DFT results

Calculations on the surface reaction CH$_2$CH_ads → CH$_2$C_ads + H_ads on single-crystal Mo(321) with r²SCAN+rVV10//rev-vdW-DF2 (remark: not checked against measurements) yield a reaction energy (each species adsorbed separately) of -0.59 eV.
Calculations on the reaction SiH3* + H* → SiH2* + H2(g) (elimination from an adsorbed fragment; the group's H leaves with the other site's H) at the two atoms of one dimer (Ge-SiH3 and Ge-H) on otherwise hydrogen-terminated Si(001) 2x1 surface (2.36 nm² simulation cell) with RPBE//r²SCAN+rVV10 (remark: not checked against measurements; the path's product lies well above the lowest) yield a reaction energy (to the separated products) of 2.11 eV.
With r²SCAN+rVV10, we obtain for the reaction Si-H* + MoO2Br2 → Si-Br* + MoHO2Br on H-capped silicon (100)-(2×1) surface, one H on each atom of the dimers (1.18 nm² periodic slab model) (remark: not checked against measurements) a reaction energy (from the separated reactants to the adsorbed products) of 0.04 eV, a reaction energy (from the separated reactants to the separated products) of 0.56 eV and a desorption energy of the gaseous product of 0.52 eV.
With HSE06-D3(BJ)//r²SCAN+rVV10, we obtain for the reaction [C10H22Si]H* + RuO4 → [C10H22Si]ORuO2(OH)* at a full inhibitor layer of (dimethylamino)dimethyl(octyl)silane (bound by SiMe2(nOct)(NMe2) + H* → SiC10H23* + C2H7N; 0.7 per nm²) on methylated amorphous SiO2 (a model of SiOCH), with 2.8 Si-CH3 and 1.4 OH per nm² (1.45 nm² cell) (remark: not checked against measurements; one patch of a glass that a learned potential made; the slab may have a lower form) a reaction energy (from the separated reactants to the adsorbed products) of -1.68 eV.
Calculations on the reaction Ru(chd)(CO)3 → C9H7O3Ru* + H* (by C-H scission; Ru(chd)(CO)3 = tricarbonyl(1,3-cyclohexadiene)ruthenium) at a full inhibitor layer of acetic acid (bound by AcOH → C2H3O2* + ½ H2; 7.6 per nm²), less one molecule per cell, on bare Ru(0001) (1.57 nm² cell) with rev-vdW-DF2//r²SCAN+rVV10 (remark: not checked against measurements; a product has no bond to the surface, and might desorb) yield a reaction energy (from the separated reactants to the adsorbed products) of 0.52 eV.
Calculations on the reaction Si3H8* → SiH3SiH2* + SiH3* on Si-terminated C54-TiSi2(111) with RPBE//rev-vdW-DF2 (remark: not checked against measurements) yield a reaction energy (each species adsorbed separately) of -0.48 eV.
With RPBE//rev-vdW-DF2, we obtain for ligand dissociation (Ti(CH$_3$C(CH$_2$)CH$_3$)F$_3$* → TiF$_3$* + CH$_3$C(CH$_2$)CH$_3$*) on the Al termination of γ-TiAl(110) (remark: this method puts whole depositions too far uphill; may include the slab's own magnetism) a reaction energy (each species adsorbed separately) of 0.11 eV.
Calculations on NH$_2$NH* → NH$_2$N* + H* on the N-terminated ε-TaN(10-11) surface with r²SCAN+rVV10//rev-vdW-DF2 (remark: not checked against measurements) yield a reaction energy (each species adsorbed separately) of -0.84 eV.
Calculations on the reaction HfCl4 → HfCl3* + Cl* at a full inhibitor layer of tris(dimethylamino)(methyl)silane (bound by SiMe(NMe2)3 → SiC5H15N2* + C2H6N*; 1.3 per nm²) on bare W(110) (1.48 nm² cell) with r²SCAN+rVV10 (remark: not checked against measurements; a product has no bond to the surface, and might desorb; other bonds change too; the inhibitors move aside, over an unknown barrier) yield a reaction energy (from the separated reactants to the adsorbed products) of -1.41 eV.
Calculations on the reaction MoCl5 → MoCl5* (in which the surface's Si-N bond parts) on amorphous Si3N4 with 4.3 NH2 and 4.3 NH per nm² (1.16 nm² cell) with rev-vdW-DF2//r²SCAN+rVV10 (remark: not checked against measurements; its edge-sharing tetrahedra may be unusually reactive; one patch of a glass that a learned potential made; the slab has a lower form) yield a reaction energy (from the separated reactants to the adsorbed products) of -1.43 eV.
With optB88-vdW//rev-vdW-DF2, we obtain for Mo(NH3)(CO)2* → Mo(CO)2* + NH3* on the Mo/N-terminated β-Mo2N(001) surface (remark: this method puts whole depositions too far uphill; the surface itself rearranges; the program warned about an electronic state) a reaction energy (each species adsorbed separately) of 0.12 eV.
Calculations on the dehydrogenation of CH$_3$OH* to CH$_3$O* by adsorbed N,N'-dimethylacetamidinate to form the adsorbed amidine on Ni(111) (HMe-amd: N,N'-dimethylacetamidine, Me-amd: N,N'-dimethylacetamidinate) with r²SCAN+rVV10//rev-vdW-DF2 (remark: not checked against measurements) yield a reaction energy (each species adsorbed separately) of -0.36 eV.
With RPBE//rev-vdW-DF2, we obtain for the reaction CH3CH(CH3)CH(CH3)CH3* → CH3CH(CH3)C(CH3)CH3* + H* on Ru/Si-terminated CsCl-type RuSi(110) (remark: not checked against measurements) a reaction energy (each species adsorbed separately) of 1.15 eV.
Calculations on the reaction O-H* + O-Hf(NEtMe)3* → (O)2Hf(NEtMe)2* + HNEtMe (later ligand exchange; following O-H* + Hf(NEtMe)4 → O-Hf(NEtMe)3* + HNEtMe; the grafted Hf is bonded to one O and two OH of the surface) on OH-terminated α-Al$_2$O$_3$(0001) with a bridging-OH coverage of 15.3 per nm² (1.37 nm² simulation cell) with RPBE//r²SCAN+rVV10 (remark: not checked against measurements) yield a reaction energy (to the separated products) of -0.64 eV, a reaction energy (to the separated products, at the best site found) of -1.06 eV, a reaction energy (to the adsorbed products, before desorption) of -0.22 eV and a desorption energy of the gaseous product of -0.42 eV.
Calculations on the reaction [C4H4N]* + Hf(NMe2)4 → NMe2* + [C4H4N]Hf(NMe2)3 (Hf(NMe2)4 = tetrakis(dimethylamido)hafnium) at a full inhibitor layer of pyrrole (bound by pyrrole + OH* → C4H4N* + H2O; 3.3 per nm²), less one molecule per cell, on amorphous HfO2 with 6.7 OH per nm² (1.19 nm² cell) with ωB97M-V//r²SCAN+rVV10 (remark: not checked against measurements; one patch of a glass that a learned potential made) yield a reaction energy (from the separated reactants to the adsorbed products) of -0.91 eV and a reaction energy (from the separated reactants to the separated products) of 0.03 eV.
With rev-vdW-DF2, we obtain for the reaction SiCl2N(C(CH3)(NCH3))(CH3)* → Me-amd* + SiCl2* on Si-terminated IrSi(011) (axes b < a < c) (Me-amd: N,N'-dimethylacetamidinate) (remark: not checked against measurements) a reaction energy (each species adsorbed separately) of -0.22 eV.
With RPBE//rev-vdW-DF2, we obtain for the surface reaction IrF$_6$* + AlH$_3$* ⟶ IrF$_5$* + AlH$_3$F* on the Al/Ir-terminated IrAl(110) slab (remark: this method puts whole depositions too far uphill; the surface itself rearranges; a bond is so stretched that an adsorbate may be little more than its pieces) a reaction energy (each species adsorbed separately) of -3.39 eV.
Calculations on the reaction Rh(cod)* → Rh(cyclo[CH2CH2CHCHCH2CHCHCH])* + H* on Rh(111) (cod: 1,5-cyclooctadiene) with r²SCAN+rVV10//rev-vdW-DF2 (remark: this method puts whole depositions too far uphill; the slab's lower magnetic state isn't used) yield a reaction energy (each species adsorbed separately) of 0.09 eV.
With r²SCAN+rVV10//rev-vdW-DF2, we obtain for the reaction Al(C2H5)(Cp)* → Al(Cp)* + C2H5* on Al-terminated RuAl(100) (remark: this method puts whole depositions too far uphill) a reaction energy (each species adsorbed separately) of 0.65 eV.
Calculations on the conversion of C$_6$H$_6$* and O* to OH* and cyclic CCHCHCHCHCH* on iridium (111) with rev-vdW-DF2 (remark: not checked against measurements) yield a reaction energy (each species adsorbed separately) of 0.82 eV.
Calculations on the reaction MeSO3H → CH3O3S* + H* (by C-H scission; MeSO3H = methanesulfonic acid) on clean Cu(111) (0.88 nm² periodic slab model) with RPBE//r²SCAN+rVV10 (remark: not checked against measurements) yield a reaction energy (from the separated reactants to the adsorbed products, with the surface annealed) of 1.25 eV.
Calculations on the reaction Si-O + HCl → Si-Cl + H-O of one molecule with one Si-O bond in organosilicate glass (SiCOH) with CH3/Si = 2/3 (Si$_{27}$C$_{18}$O$_{45}$H$_{54}$ model) (scission of a representative 1.62 Å bond, with 4 O around the attacked silicon and 2 Si subtending 145° at the leaving oxygen) with PBE0-D3(BJ) on r²SCAN+rVV10 geometries (remark: the same calculation in r2SCAN+rVV10 missed its lab check on reaction energies; the glass is a bond-switching model) yield a reaction energy (from the free gas and the empty glass, negative if favourable) of 0.52 eV.
Calculations on CH$_3$CCH$_2$* → CH$_3$CCH* + H* on Co/Si-terminated CoSi(100) with optB88-vdW//rev-vdW-DF2 (remark: not checked against measurements) yield a reaction energy (each species adsorbed separately) of 0.72 eV.
With optB88-vdW//rev-vdW-DF2, we obtain for the surface reaction CH$_3$CHCH$_2$_ads → CH$_2$CHCH$_2$_ads + H_ads on single-crystal Co(0001) (remark: not checked against measurements) a reaction energy (each species adsorbed separately) of -0.21 eV.